First-principles data

crystal & space group & functional & result \\
\hline
PdSnSe2 & R-3m & DFT (r2SCAN) & lattice parameter a 3.962 Å; lattice parameter c 18.85 Å; mass density 7.449 g/cc; average nearest-neighbor distance ⟨d$_{NN}$⟩ 2.729 Å; shortest nearest-neighbor distance 2.680 Å \\
FeGeO$_{3}$ clinopyroxene & - & r2SCAN-L & magnetic moment 0.80 μB/atom \\